Simulation summary

| compound | symmetry | method | enthalpy of formation [eV/atom] |
|---|---|---|---|
| Mg3Zn5S7Se | P3m1 | PBEsol | -1.0 |